DFT results

With BEEF-vdW, we obtain for CaC2-type BaO<sub>2</sub> an average electron effective mass of 0.61 m_e. Calculations on MgSrBa<sub>2</sub>Se<sub>4</sub> [P2/m] with HSE06 yield an average electron effective mass of 0.42 m_e. With rev-vdW-DF2, we obtain for TlRbF<sub>2</sub> [Pmma] ((4,4) superlattice) an average electron effective mass of 0.54 m_e. Calculations on Sn<sub>2</sub>Mg<sub>2</sub>SbPAs<sub>2</sub> [P1] ((2,2) superlattice) with GGA-PBEsol yield an average electron effective mass of 0.06 m_e. With HSE06, we obtain for HgCN2 [R-3m] an average electron effective mass of 0.47 m_e. Calculations on CdMnCs<sub>2</sub>Br<sub>6</sub> [P-6m2] ((2,2) superlattice) with r²SCAN (remark: not the ground state) yield an average electron effective mass of 2.20 m_e. Calculations on AuLa<sub>2</sub>LiO<sub>2</sub>TeS [Pm] ((2,2) superlattice) with GGA-PBEsol yield an average electron effective mass of 0.34 m_e. Calculations on ScAgS<sub>2</sub> [I-42d] with rSCAN yield an average electron effective mass of 0.93 m_e. With vdW-DF-C09, we obtain for ZnCd5SeSTe4 [P3m1] (1 + 1 superlattice) (remark: doubtful: the gap is so narrow that the bands may be inverted) an average electron effective mass of 0.06 m_e. Calculations on AuAgK<sub>2</sub>Rb<sub>2</sub>P<sub>2</sub> [C2] ((1,1) superlattice) with r²SCAN yield an average electron effective mass of 0.37 m_e. With WC, we obtain for Ba<sub>3</sub>STe<sub>2</sub> [P-3m1] an average electron effective mass of 0.31 m_e. With HSE06, we obtain for Au<sub>2</sub>Cs<sub>2</sub>TeSe [Amm2] ((1,1) superlattice) an average electron effective mass of 0.42 m_e. Calculations on InSeH [Pm] with LDA (remark: doubtful: it relaxed to a cell whose proportions differ from the given one's by over 8%) yield an average electron effective mass of 0.21 m_e. Calculations on Ga<sub>3</sub>AgAsPSe<sub>2</sub> [Pmm2] ((1,1) superlattice) with HLE16 yield an average electron effective mass of 0.13 m_e. With HSE06, we obtain for AlScAg<sub>2</sub>O<sub>4</sub> [P2/c] ((2,2) superlattice) an average electron effective mass of 0.54 m_e. With r²SCAN, we obtain for WMoBa<sub>2</sub>O<sub>8</sub> [P2/c] ((2,2) superlattice) an average electron effective mass of 2.46 m_e. With GGA-PBEsol, we obtain for Fe<sub>3</sub>Hf<sub>2</sub>As<sub>2</sub> [R3m] (remark: doubtful) an average electron effective mass of 2.50 m_e. With r2SCAN+D3(BJ), we obtain for SnSeS [P3m1] ((2,2) superlattice) an average electron effective mass of 0.34 m_e. With HSE06, we obtain for HfZrO4 [P21] (2 + 2 superlattice) an average electron effective mass of 1.41 m_e. With r²SCAN, we obtain for YTaIr2Sb2 [Pmn21] an average electron effective mass of 0.71 m_e. With PBEsol+D3, we obtain for Na4SiGeO6 [Cm] (1 + 1 superlattice) an average electron effective mass of 0.45 m_e. Calculations on Al2SeSBrCl [Pm] (1 + 1 superlattice) with vdW-DF yield an average electron effective mass of 0.39 m_e. With r²SCAN, we obtain for lithium niobate-type TiMgO<sub>3</sub> (remark: doubtful) an average electron effective mass of 1.87 m_e. With GGA-PBEsol, we obtain for Au<sub>2</sub>Li<sub>2</sub>SeS [C2/m] ((2,2) superlattice) an average electron effective mass of 0.38 m_e.